With HSE06 ΔSCF on r²SCAN+rVV10 geometries, we obtain for a surface Al atom (bonded to 4 O and F, and to Cl of the adsorbate; 1.7 Å below the adsorbate-free surface's top heavy atom) beside intact adsorbed ZrCl4 on a-Al₂O₃ with F coverage of 7.2 nm⁻² (coverage 0.90 per nm²) (remark: its lab check passed, but had no case like this; one small patch, and a learned potential made the glass; the surface is metastable, as it has a lower form; its calibration, in a metal, may not carry over; a bond of the surface opens) a BE(Al 2p3/2) relative to E_vac of the surface prior to adsorption (single-line experimental calibration) of 81.64 eV.